Calculations on A15 Nb3Te with mBEEF yield a D(E) averaged from about 0.4 eV below to about 0.4 eV above E_F of 0.481 states/eV per atom.

With r2SCAN, we obtain for substitutional antimony on the mercury site (Sb_Hg) (site 1 of 2) in AgHg2InS4 (space group Cm, #8) (1 in 8) a substitution energy of 1.03 eV.

With rev-vdW-DF2, we obtain for substitutional tin on the aluminum site (Sn_Al) (site 2 of 3) in Al5Mo (space group P6_322, #182) (1 in 30) (remark: doubtful: it includes the strain energy of another functional's geometry) a substitution energy of 1.06 eV.

Calculations on Sb3ScSe4Te2 (space group Cm, #8) with r²SCAN+D3(BJ) yield a CBM effective mass of 0.25 m0.

Calculations on BiBrMnS2 (space group C2/m, #12) with PBEsol (remark: not the ground state) yield a mean atomic volume of 22.5 Å^3/atom.

With r2SCAN, we obtain for H3NaO6Si2 (space group Fdd2, #43) a mean electronic dielectric constant ε_∞ of 2.286 and a long-wavelength refractive index n_∞ averaged over polarisation directions of 1.512. Measurements on it find a refractive index of 1.507 (grumantite, at 589 nm, middle principal value).

With HSE06, we obtain for substitutional carbon on the arsenic site (C_As) (site 1 of 3) in AgAs3Sn2 (space group Cc, #9) (1 in 18) (remark: doubtful: it includes the strain energy of another functional's geometry) a substitution energy of 3.15 eV.

With r²SCAN+SOC, we obtain for substitutional tin on the silicon site (Sn_Si) in CaSiZn (space group P6_3/mmc, #194) (12.5% Sn) a D(E) averaged from about 0.4 eV below to about 0.4 eV above E_F of 0.253 states/eV per atom.

Calculations on Be2HgTe4Zn (11-20) (space group P3m1, #156) (10.4 Å film) with HISS yield a conduction band minimum below the vacuum level of 3.25 eV.

Calculations on K5Na3O4 (space group Imm2) with HSE06 yield a calculated energy gap of 2.07 eV.

With HSE06, we obtain for substitutional barium on the lanthanum site (Ba_La) in orthorhombic perovskite lanthanum gallate (1 in 8) (remark: doubtful: the k-mesh, or the interpolation on it, may be too coarse) a calculated largest energy gap near the Fermi level of 4.830 eV. Measurements on undoped LaGaO3 (orthorhombic perovskite, Pnma) find a band gap of 4.4 eV.

With r2SCAN, we obtain for substitutional zirconium on the hafnium site (Zr_Hf) in Ba2HfSe4 (space group P2_1/m, #11) (1 in 4) a substitution energy of -0.03 eV.

With HSE06+D3(BJ), we obtain for a neutral bromine vacancy defect (v_Br) in Br2PdSe6 (space group P-1, #2) (27-atom cell, from the pure elements) (remark: doubtful: it includes the strain energy of another functional's geometry) a defect formation energy of 2.39 eV.

With OFR2, we obtain for Ru3Ta (space group R-3m, #166) a D(E) averaged from about 0.4 eV below to about 0.4 eV above E_F of 1.096 states/eV per atom.

With r2SCAN, we obtain for substitutional chlorine on the selenium site (Cl_Se) (next to 1 Be) in BeMgSe2 (space group Cm, #8) (1 in 24) a substitution energy of 1.00 eV.

With HSE06, we obtain for a neutral gallium vacancy defect (v_Ga) (site 3 of 4) in Al2As7Ga4In (space group R3m, #160) (42-atom cell) (remark: doubtful: the run may have ended in a false, metastable or unconverged electronic or spin state) a calculated largest energy gap near the Fermi level of 0.338 eV, a calculated energy separation between the highest filled and lowest empty states of 0.000 eV, a cell spin magnetic moment of 0.000 Bohr magnetons and a maximum local spin moment of 0.143 Bohr magnetons.

With N12, we obtain for Cu2Nb (11-20) (space group P6/mmm, #191) (10.6 Å film) (remark: doubtful: it includes the strain energy of another functional's geometry) a surface energy γ of 2.30 J/m².

Calculations on a (100) slab of RuSi2Ti2 (about 9 Å thick (on the ordered crystal's own axes), with Ta for the outermost Ti) with HISS yield an E_vac − E_F of 4.47 eV.

With r2SCAN, we obtain for Al3Co2PdZr3 (space group P-62m, #189) a D(E) averaged from about 0.2 eV below to about 0.2 eV above E_F of 0.508 states/eV per atom.

With r²SCAN+rVV10+SOC, we obtain for MgNZr3 (space group Pm-3m, #221) a D(E) averaged from about 0.4 eV below to about 0.4 eV above E_F of 0.532 states/eV per atom.

Calculations on substitutional carbon on the nitrogen site (C_N) in AlGaNP (space group Pmc2_1, #26) (1 in 8) with r²SCAN+D4 yield a calculated largest energy gap near the Fermi level of 0.460 eV and a calculated energy separation between the highest filled and lowest empty states of 0.000 eV.

Calculations on Nb3CoC4 (space group Pm-3m) with PBEsol yield a heat of formation of -0.19 eV/atom.

With HSE06, we obtain for AuCa6Pt5 (space group Immm, #71) (remark: doubtful: it includes the strain energy of another functional's geometry) a heat of formation of -0.87 eV/atom.

With PBEsol, we obtain for substitutional titanium on the yttrium site (Ti_Y) in HfP3Y2 (space group P-3m1, #164) (1 in 8) a substitution energy of 1.71 eV.